rutile SnO2, complex of a N-on-O substitution and a N-on-O substitution, charge +1, spin 1/2, about C1 symmetry, nucleus: Sn with 5 O at 2.05 to 2.07 Å and 1 N at 2.23 Å, 3.24 Å from the atom with the most spin
functional: r2SCAN on HSE06 geometries
remark: this charge is never the stable one
net spin on the atom (in its Voronoi cell): 0.029 electrons

short-circuited TiN(111)/Al0.67Sc0.33N(0001)/TiN(111) capacitor with a wurtzite film and Ti-terminated electrodes, 8 cation planes thick, ordered alloy with zigzag chains of the rarer cation, rock-salt TiN strained to fit the film, abrupt single-domain model, polarized from bottom to top, with one added H atom in the layer of cation plane 5 from the bottom, one per 55 Å², neutral cell
functional: r2SCAN+rVV10
remark: not checked against measurements; the electrode is strained by up to 5.6%
formation energy of the added H (relative to H2 at 0 K, uncorrected): 1.37 eV
number of electrons that the defect gives the bottom electrode's own atoms (Bader): 0.19
number of electrons that the defect gives the top electrode's own atoms (Bader): -0.04
Bader charge of the added H: 0.34 e

C1 Si1 (#186), P dopant on the C sublattice at the Si core of the 90° Shockley partial on the basal plane, 4H polytype, Burgers vector 1/3⟨1-100⟩, line along ⟨11-20⟩, glide plane (0001), core structure: glide set, with the double-period reconstruction, one defect per 12.3 Å of line
functional: r²SCAN
remark: this method missed its lab check in Si
binding energy to the dislocation (positive if they attract, charge +1): 1.65 eV

copper substituting for gallium near the interface of amorphous Al2O3 on amorphous InGa3Zn2O8, 0.4 Å into the amorphous InGa3Zn2O8 from interface 1, at a site bonded to 4 O, Fermi level at the VBM of amorphous InGa3Zn2O8, against fcc Cu and α-Ga
functional: r²SCAN
remark: one site in one model; includes a wider rearrangement of the stack; not converged with the cell's size; its depth differs with its charge; not checked against measurements
formation energy (charge +3): 3.98 eV
formation energy (charge +2): 4.24 eV

a-InGaO (In:Ga = 2:1), O atom (bonded to 3 In; 1.83 Å from the defect) at interstitial H (charge +1; as a hydroxyl; nearest metals In at 2.5 Å, In at 2.5 Å, In at 2.6 Å, In at 2.9 Å and Ga at 3.0 Å)
functional: LAK on r2SCAN geometries
remark: such values missed their lab check; a learned potential made the glass
quadrupole coupling C_Q of ¹⁷O: 4.29 MHz

HNMe2 adsorbed on bare Au(111), coverage 0.86 per nm², intact
functional: r2SCAN+rVV10
remark: the real surface's reconstruction is left out
deformation energy of the surface: 0.04 eV
deformation energy of the adsorbate: 0.02 eV
interaction energy of the deformed adsorbate and surface: -1.07 eV
nonlocal dispersion term of the adsorption energy: -0.36 eV

Ni3Al (Pm-3m), interstitial Br, under 1 bar of Br2, if no compound forms
functional: r2SCAN+rVV10 on rescaled r2SCAN geometries
remark: not checked against measurements; run without spin, though r2SCAN would give the crystal moments; the small cell strains the interstitial, raising its energy
log10 of the solubility in Br atoms per host atom (100 °C): -82.6
log10 of the solubility in Br atoms per host atom (400 °C): -48.0
log10 of the solubility in Br atoms per host atom (800 °C): -32.0

amorphous In-Zn oxide (In:Zn = 2:1), O atom (bonded to 3 In and 1 Zn; 2.92 Å from the defect) at an O vacancy (charge +2; the missing O was bonded to 4 In; nearest metals In at 2.3 Å, In at 2.4 Å, In at 2.5 Å, In at 2.8 Å and Zn at 3.4 Å)
functional: r²SCAN
remark: not checked against measurements; a learned potential made the glass; without the cell's charged background, about 0.2 eV higher per unit of positive charge; with the core hole its sign may differ
initial-state O 1s binding-energy shift (relative to its element's mean in the defect-free film): 0.60 eV
initial-state O 1s binding-energy shift (relative to the same atom without the defect): 0.31 eV

structurally amorphous Ru54Al36O10, structure obtained by quenching the liquid
functional: GGA-PBEsol
remark: its elements have begun to separate, so it may depend on the cell's size; a learned potential made the glass
typical distance from O to the nearest O: 2.56 Å
typical distance from O to the nearest Al: 1.81 Å
typical distance from O to the nearest Ru: 3.30 Å
typical distance from Al to the nearest Al: 2.74 Å
typical distance from Al to the nearest Ru: 2.49 Å
typical distance from Ru to the nearest Ru: 2.52 Å

(001)-oriented polar orthorhombic Hf0.5Zr0.5O2 (space group Pca2_1) between short-circuited oxygen-terminated RuO2(100) electrodes, 8 cation planes thick, ordered alloy, rutile RuO2 strained to fit the film, abrupt single-domain model, polarization counted from cubic fluorite, with 1/2 H added for each outermost cation at its top interface, polarized away from the top interface
functional: PBEsol with a finer k-mesh on r2SCAN+rVV10 geometries
remark: not checked against measurements; an energy is sensitive to spin; the reference film became distorted at an interface; includes any change in the interface's reconstruction
energy change from the stoichiometric interface (relative to H2 at 0 K, uncorrected): -1.31 eV per H added

c-Si, complex of an Au substitutional and a Sn substitutional, charge +1, spin 1, about C3v symmetry, nucleus: Si with 3 Si at 2.34 to 2.36 Å and 1 Au at 2.42 Å, 2.42 Å from the atom with the most spin, mean of 3 alike
functional: DD-PBE0 on HSE06 geometries
remark: the ground state is unsure; the isotropic part lacks core polarization
isotropic ²⁹Si hyperfine coupling a: -27.1 MHz
axial ²⁹Si hyperfine coupling b (A∥ = a + 2b): -13.5 MHz

N1 Zr1 (#225), P diffusing interstitially, stable configuration: substitutional P on the N sublattice plus the ejected N atom
functional: PBEsol on rescaled r2SCAN geometries
remark: not checked against measurements; the small cell strains the saddle, raising its energy
migration barrier for diffusion in three dimensions (without zero-point energy): 2.79 eV
migration barrier for diffusion in three dimensions (with zero-point energy from r2SCAN): 2.77 eV

bare, distorted (100) surface of cubic TaN, surface Ta atom (bonded to 5 N, and to N of the adsorbate; 0.4 Å below the adsorbate-free surface's top heavy atom; one of 2 alike) beside intact adsorbed W(NtBu)2(NMe2)2, θ = 0.65 nm⁻²
functional: r2SCAN ΔSCF on r2SCAN+rVV10 geometries
remark: its lab check passed, but had no case like this; the thin slab distorts; the surface is metastable, as it has a lower form; the slab is probably too thin, so it may be 0.4 eV off; at best metastable, as a reacted form is lower; a bond of the surface opens
core-level Ta 4f7/2 binding-energy shift (relative to the substrate's own line): -0.13 eV
initial-state part of the Ta 4f7/2 shift (relative to the substrate's own line): -0.23 eV
final-state (screening) part of the Ta 4f7/2 shift (relative to the substrate's own line): 0.10 eV

amorphous 4:2:3 indium-gallium-zinc oxide, O atom (bonded to 4 Zn; 3.37 Å from the defect) at an O vacancy with one H 2.7 Å away (charge -1; as H on metal; the missing O was bonded to 1 In, 1 Ga and 1 Zn; the metals nearest to the vacant site are Zn at 1.8 Å, In at 1.8 Å, In at 2.8 Å, In at 2.9 Å and Ga at 3.1 Å)
functional: r²SCAN
remark: not checked against measurements; a learned potential made the glass; metals trap two of the electrons, and in HSE06 such forms are almost never as stable as charge +1; without the cell's charged background, about 0.2 eV higher per unit of positive charge; with the core hole its sign may differ
initial-state O 1s binding-energy shift (relative to its element's mean in the defect-free film): -0.28 eV
initial-state O 1s binding-energy shift (relative to the same atom without the defect): 0.10 eV

single O atom inserted into amorphous Ni55W45, in one cell, at the highest saddle of the easiest endless path, with nearby atoms W 1.99, W 2.00, W 2.03, Ni 2.28, W 2.39 Å away
functional: r²SCAN
remark: a learned potential made the glass
imaginary vibrational frequency of O in the fixed host (lowest of three modes): 205 cm⁻¹
vibrational frequency of O in the fixed host (middle of three modes): 477 cm⁻¹
vibrational frequency of O in the fixed host (highest of three modes): 631 cm⁻¹

N DB with two Si back bonds near the Si3N4/Al0.25Ga0.75N interfaces on the polar faces, 4.8 Å into the amorphous Si3N4 from interface 2, the N face, (000-1), of Al0.25Ga0.75N against Si3N4, total charge 0, reaction: N-H → bare N + H on a nearby anion
functional: RPBE
remark: one path at one site in one model; not checked against measurements
energy of the initial state relative to the neutral passivated site alone: 0.36 eV
energy of the transition state relative to the neutral passivated site alone: 0.45 eV
energy of the final state relative to the neutral passivated site alone: 0.20 eV

a Si vacancy near the interface of ZrO2/SiO2 on Si(001), 1.7 Å into the Si from interface 1, the upper (001) face of Si against SiO2, at a site bonded to 4 Si
functional: HSE
remark: one site in one model
net spin moment (charge state -1): 1 μB
shortest distance across the vacancy, Si-Si (charge state -1): 3.28 Å
largest Hirshfeld spin of one atom, on Si (charge state -1): 0.25 μB

initially bare TiN(100), after 11.2 exchanges per nm² of N for 2 O, one impact of a neutral 25 eV Ar atom, impinging along the normal, lateral distances 1.72 Å to O raised 0.4 Å above the top and 1.61 Å to O raised 0.2 Å above the top, 0 K slab, depths referenced to the host's top atom (positive below, negative above)
functional: r2SCAN molecular dynamics
remark: one trajectory, not a mean
kinetic energy of the projectile (at 40 fs): 5.09 eV
kinetic energy of the projectile (at 53.8 fs): 4.51 eV
kinetic energy of the projectile (at 72.6 fs): 1.63 eV
kinetic energy of the projectile (at 97.9 fs): 1.98 eV
kinetic energy of the projectile (at 134.8 fs): 2.73 eV
kinetic energy of the projectile (at 151.6 fs): 2.74 eV

amorphous 5:1:6 indium-gallium-zinc oxide, Zn atom (bonded to 4 O; 3.79 Å from the defect) at an O vacancy (charge +2; the missing O was bonded to 1 In and 3 Zn; nearest metals Zn at 2.2 Å, In at 2.3 Å, Zn at 2.3 Å, Zn at 2.9 Å and Zn at 3.7 Å)
functional: HSE06 on r2SCAN geometries
remark: such values missed their lab check; a learned potential made the glass; includes a lasting rearrangement of the glass
quadrupole coupling C_Q of ⁶⁷Zn: 17.3 MHz

the gas-phase dissociative ionization e⁻ + ScEt3 → ScEt2 + C2H5⁺ + 2 e⁻
functional: CCSD(T)//ωB97X-D3(BJ)
remark: not checked against measurements
thermochemical threshold energy at 0 K: 11.16 eV

polar Pca2₁ phase of Hf0.5Zr0.5O2 with 12.5 cat.% Sc and 6.25 cat.% Mo, stress-free, single Hf13Zr13Sc4Mo2O64 special quasirandom structure, collective polarization reversal through the nonpolar tetragonal intermediate
functional: r2SCAN+rVV10
mean travel of the anions relative to the cations: 0.534 Å
effective charge of an anion over its travel: -1.94 e

dissociation of adsorbed H2O into adsorbed OH and H on CO-precovered Ru(0001) (9.8 CO per nm²), periodic surface cell of 1.02 square nanometres
functional: harmonic transition-state theory on optB88-vdW//rev-vdW-DF2
remark: the same calculation in rev-vdW-DF2 missed its lab check on clean surfaces' barriers; any barrier to entering the layer is left out
log10 of the reaction probability per collision from the gas (300 °C, if the layer doesn't block it): -4.9

bare Cu2O (111) substrate, O atom (bonded to H and C) of intact adsorbed HCOOH, θ = 0.81 nm⁻²
functional: r2SCAN on r2SCAN+rVV10 geometries
remark: another termination may be more stable; the surface is metastable, as it has a lower form; partly dissociated, with a bond stretched by over 18%; includes a rearrangement of the slab; less sure, as electrons probably drifted into a level that the hole pulls down
Bader charge of O (with the core hole, counting its charge): -0.70 e
adsorbate's gain of Bader electrons with the core hole (which overstates the charge transfer): 0.29

monoclinic HfO2 (P21/c), Sn on Hf's site next to Zr on Hf's site, charge -1, spin 1/2, about C1 symmetry, nucleus: O with 3 Hf at 2.12 to 2.19 Å and 1 Sn at 2.31 Å, 2.31 Å from the atom with the most spin
functional: DD-PBE0 on HSE06 geometries
remark: this charge is never the stable one
isotropic ¹⁷O hyperfine coupling a: -103 MHz
axial ¹⁷O hyperfine coupling b (A∥ = a + 2b): -12.0 MHz
quadrupole coupling eQVzz/h of ¹⁷O: -0.84 MHz
net spin on the atom (in its Voronoi cell): 0.093 electrons